Computed values

GaAl [Cm] | PET-MAD-S 1.6 (machine-learned potential) | mean atomic volume 16.5 Å³ per atom
CuAu-I Ga0.5Al0.5As | DFT-PBE | mean atomic volume 23.6 Å³ per atom
NbVN2 [P3m1, #156] | MACE-MPA-0 (machine-learned potential) (remark: doubtful: it relaxed to a cell whose proportions differ from the given one's by over 8%; without LO-TO splitting) | highest-frequency Γ mode without LO–TO splitting 489 1/cm
TiSi [Cmmm], +3% biaxial strain in the (001) plane | DFT (LDA) | mean atomic volume 14.3 Å³ per atom